r2SCAN gives the (010) surface of Ti3BO in Cmcm a surface energy of 1.61 J/m².
r2SCAN gives the (20-23) surface plane of hexagonal AlMn3Ti2 in #194 a surface energy of 2.13 J/m².
GW (G0W0@r2SCAN) gives triclinic V2BaO2F8 in #2 a computed band gap of 7.92 eV.
HSE06+TS predicts that triclinic AuPS4 in #2 (scheme: MBD-FI, parts: chains) has a binding energy of chains in HSE06+TS of 80 meV/Å.
r2SCAN gives cubic tricopper germanide in #221 a magnetic moment of 0.00 μB per atom.
r2SCAN+U predicts that cubic CoCd2O4 in #227 has a density of 6.52 g/cm³ and an energy above competing phases of 149 meV/atom.
r2SCAN predicts that ZrCo3Ge3 in Fmmm has a volume of 13.6 Å³ per atom.
r2SCAN+U predicts that trigonal Ni9Li24Ge2O25 in #162 (remark: the magnetic order is undecided) has a largest atomic moment of 1.68 μB, a magnetisation of 0.12 T and a lead of parallel spins over the best other order of -63 meV per magnetic atom.
HSE06 predicts that orthorhombic FeLi2P4O12 in #52 (remark: the magnetic order is undecided) has a largest atomic moment of 3.47 μB, a magnetisation of 0.00 T and a lead of parallel spins over the best other order of 0.0 meV per magnetic atom.
r2SCAN predicts that monoclinic TaCuBa2Te5 in #12 (remark: the magnetic order is undecided) has a largest atomic moment of 0.11 μB, a magnetisation of 0.00 T, a size of the spin polarisation at Fermi level of 5 % and a lead of parallel spins over the best other order of 0.0 meV per magnetic atom.
r2SCAN predicts that trigonal Sc3Li2P3S in #156 has a formation energy of -1.60 eV per atom.
r2SCAN gives orthorhombic AlAgCrWVTa in #38 a volume of 15.6 Å³ per atom.
r2SCAN predicts that tetragonal NiMn3 in #129 has a largest atomic moment of 3.80 μB, a magnetisation of 0.00 T, a size of the spin polarisation at Fermi level of 0.00 % and a lead of parallel spins over the best other order of -161 meV per magnetic atom.
r2SCAN gives cubic Bi2Rh3La2 in #199 a magnetic moment of 0.00 μB per atom.
r2SCAN gives MgPdCu in I4/mmm a density of 7.00 g/cm³, an energy above competing phases of 175 meV/atom, a cohesive energy of 3.54 eV/atom and a states at Fermi level of 0.34 per eV per atom.
r2SCAN+rVV10 gives monoclinic ScBiTe3 in #11 a magnetic moment of 0.00 μB per atom.
r2SCAN+U gives orthorhombic FeLi2F4 in #43 a shear modulus of 25 GPa and a Young's modulus of 67 GPa.
r2SCAN+rVV10 predicts that monoclinic AlScNiS4 in #11 has a density of 3.01 g/cm³, an energy above competing phases of 63 meV/atom and a cohesive energy of 4.92 eV/atom.
r2SCAN predicts that monoclinic Ba3Sb2P4 in #4 has a volume of 30.9 Å³ per atom.
r2SCAN+U+rVV10 predicts that monoclinic VAuCl6 in #14 has a formation energy of -0.93 eV per atom.
r2SCAN+rVV10 gives rhombohedral Ge3TaSb23Se43 in #146 a density of 4.66 g/cm³, an energy above competing phases of 92 meV/atom and a cohesive energy of 3.10 eV/atom.
r2SCAN gives trigonal Ti4ScLuLi8Te13 in #156 a formation energy of -1.09 eV per atom.
r2SCAN gives MgHfAl in P3 a density of 6.45 g/cm³, an energy above competing phases of 37 meV/atom, a cohesive energy of 4.17 eV/atom and a states at Fermi level of 0.35 per eV per atom.
r2SCAN gives monoclinic NbMgYCaO6 in #4 a magnetic moment of 0.00 μB per atom.